{"compound": "cubic AlMn₄W", "space_group": "F4̄3m", "method": "GGA-PBEsol", "lattice constant a [Å]": 6.572}
{"compound": "tetragonal GeLa₂Ru₂Si", "space_group": "P4mm", "method": "r²SCAN", "lattice constant a [Å]": 4.291, "lattice constant c [Å]": 7.139, "density [g/cm³]": 7.337, "mean distance to the nearest neighbour [Å]": 2.662, "mean distance from Ge to its 4 nearest neighbours [Å]": 2.511}